Formula	Space group	Functional	Remark	Total magnetic moment per atom [μB/atom]
monoclinic Sr₇Cu₁₆MnO₂₄	C2	r2SCAN+U	the magnetic order is undecided	0.10
triclinic TlSeS₂	P1	vdW-DF3-opt2	-	0.00
rhombohedral CaAl₂As₂	R-3m	r2SCANh	-	0.00
trigonal Sc₃As₂S	P-3m1	r2SCAN	-	0.00
monoclinic Ta₆W₃Mo	P2₁/m	r2SCAN	-	0.00
Y2(CN2)3	C2/m	r2SCANh	-	0.00
triclinic SrMg₈Cd₇O₁₆	P-1	r2SCANh	-	0.00
orthorhombic Nd₃Sb₂Se	Immm	r2SCAN+rVV10	4f moments left out	0.00
β-magnesium silicide	-	r2SCAN+rVV10	-	0.00
cubic calcium gallate	Fd-3m	r2SCAN+rVV10	-	0.00
tetragonal Cu₃AsTe₄	I-42m	r2SCAN	-	0.00
monoclinic La₂URu₂	C2/c	r2SCAN	-	0.00
cubic Zn₂₆AlS₂₇	F-43m	r2SCANh	-	0.00
anti-bixbyite magnesium nitride	-	r2SCAN+rVV10	-	0.00
monoclinic Ag₂MgGeS₄	Pc	r2SCAN+rVV10	-	0.00
orthorhombic Mn₃Pd₅	Cmmm	PBEsol	-	0.50